With PBEsol, we obtain for rhombohedral WTi4C5 (R-3m) ((0001) in-plane biaxial strain of -1.5%) an electronic density of states near the Fermi level (within about 0.2 eV) of 0.223 states/eV per atom, an energy difference ΔE with respect to the unstrained lattice of 8.795 meV atom⁻¹ and a half-trace of the in-plane stress tensor (compression negative) of -9.556 GPa.

With PBE, we obtain for tetragonal Ba2RuNbO6 (P4/mmm) (at a pressure of 1.5 GPa) an electronic density of states near the Fermi level (within about 0.2 eV) of 0.338 states/eV per atom, an electron spin polarization in an energy window around EF of 2.74 % and a largest single-site spin moment (m_max) of 0.089 μ_B.

With r²SCAN, we obtain for monoclinic Co2Ni3Cu2 (Cm) (under uniaxial strain of +1.6% in the [001] direction) an electronic density of states near the Fermi level (within about 0.2 eV) of 0.902 states/eV per atom, an electron spin polarization in an energy window around EF of -67.77 % and a largest single-site spin moment (m_max) of 1.982 μ_B.

With r²SCAN, we obtain for orthorhombic Nb2Ru4CuAl3 (Amm2) an electronic density of states near the Fermi level (within about 0.2 eV) of 0.483 states/eV per atom.

With PBE, we obtain for tetragonal Ca2TiNbO6 (P4/mmm) an electronic density of states near the Fermi level (within about 0.2 eV) of 0.188 states/eV per atom.

Experiment gives Fe0.5Ni0.5 (alloy, Fm-3m) an ordered moment of 2.6 μB (for Fe, neutron diffraction and magnetometry). With PBE, we obtain for cubic NiFe (Pm-3m) an electronic density of states near the Fermi level (within about 0.2 eV) of 1.552 states/eV per atom, an average band velocity magnitude at EF of 2.675 10⁵ m/s, an electron spin polarization in an energy window around EF of -78.75 % and a largest single-site spin moment (m_max) of 2.745 μ_B.

With PBEsol, we obtain for orthorhombic Ir2Pt3PdSi3 (Amm2) (in the Co2Pt3PdSi3 lattice) an electronic density of states near the Fermi level (within about 0.2 eV) of 0.487 states/eV per atom.

With r²SCAN, we obtain for orthorhombic AgCu3Ni2Sn2 (Amm2) an electronic density of states near the Fermi level (within about 0.2 eV) of 0.433 states/eV per atom.

With PBEsol, we obtain for orthorhombic AuPb2Sn2 (Ccc2) ((001) in-plane biaxial strain of -1%) an electronic density of states near the Fermi level (within about 0.2 eV) of 0.466 states/eV per atom, an energy difference ΔE with respect to the unstrained lattice of 1.046 meV atom⁻¹ and a half-trace of the in-plane stress tensor (compression negative) of -0.729 GPa.

Calculations on monoclinic PtCo3Ge2Si2 (Pm) (at a pressure of 6 GPa) with PBEsol (remark: doubtful: the average over energy may be far from the value at the Fermi level itself, and can even change the other way) yield an electronic density of states near the Fermi level (within about 0.2 eV) of 0.379 states/eV per atom.

With PBE, we obtain for rhombohedral Ti2SiN (R-3m) ((11-20) in-plane biaxial strain of +1.5%) an electronic density of states near the Fermi level (within about 0.2 eV) of 0.664 states/eV per atom, an average band velocity magnitude at EF of 3.953 10⁵ m/s, an energy difference ΔE with respect to the unstrained lattice of 4.883 meV atom⁻¹ and a half-trace of the in-plane stress tensor (compression negative) of 4.170 GPa.

Calculations on rhombohedral AlNbC2 (R-3m) with WC yield an electronic density of states near the Fermi level (within about 0.2 eV) of 0.189 states/eV per atom and an average band velocity magnitude at EF of 6.713 10⁵ m/s.